Calculated properties

We ran r²SCAN on a Si dangling bond (backed by two Si and one Ge) with B in place of the Si near the interface of HfO2/SiO2 on Si0.75Ge0.25(001) strained to Si (0.5 Å into the Si0.75Ge0.25 from interface 1, the upper (001) face of Si0.75Ge0.25 against SiO2) (remark: one site in one model; the same calculation in HSE06 missed its lab check) and found that its defect transition level (0/-1) above E$_{V}$ of Si$_{0.75}$Ge$_{0.25}$ is 0.42 eV.
We ran HISS on Ni on Si's site near the interface of pseudomorphic Si0.75Ge0.25 on Si(001) (2.1 Å into the Si0.75Ge0.25 from interface 1, at a site bonded to 4 Si) (remark: one site in one model) and found that its defect transition level (0/-1) above E$_{V}$ of Si$_{0.75}$Ge$_{0.25}$ is 0.49 eV and its defect transition level (-1/-2) above E$_{V}$ of Si$_{0.75}$Ge$_{0.25}$ is 0.89 eV.
We ran HISS on a Si dangling bond (backed by two Si and one Ge, a model of the Pb1 centre) with B in place of the Si near the interface of SiO2 on Si0.75Ge0.25(001) strained to Si (1.0 Å into the Si0.75Ge0.25 from interface 1) (remark: one site in one model; one charge is only metastable; the same calculation in HSE06 missed its lab check) and found that its defect transition level (0/-1) above E$_{V}$ of Si$_{0.75}$Ge$_{0.25}$ is 1.20 eV.